DFT results

Crystal; Case; Method; Remark; Isotropic ¹⁷O hyperfine coupling [MHz]; Principal ¹⁷O hyperfine value (smallest in size) [MHz]; Principal ¹⁷O hyperfine value (middle in size) [MHz]; Principal ¹⁷O hyperfine value (largest in size) [MHz]
a-In–Ga–Zn–O with cation ratio In:Ga:Zn = 3:2:1; "O atom (neighbours Ga at 1.88 Å (which has 4 O), Zn at 2.01 Å (4 O), In at 2.38 Å (6 O), In at 2.51 Å (6 O); 3.45 Å from the defect) at an O vacancy holding one H (charge 0; as H on metal; the missing O was bonded to 4 In; nearest metals In at 2.1 Å, In at 2.1 Å, In at 2.1 Å, In at 2.6 Å and In at 2.9 Å)"; HSE06 on r2SCAN geometries; "not checked against measurements; a learned potential made the glass; it may ionize in a larger cell; this form is never the stable one in HSE06"; -88.0; -70.0; -71.0; -123